We ran GGA-PBEsol on Fe diffusion along the Σ9 (221)[1-10] symmetric tilt grain boundary in fcc Cu (remark: the same calculation in r2SCAN missed its lab check) and found that its ΔE_seg (reference: most stable solute site in bulk Cu, negative = segregation favored) is -0.04 eV.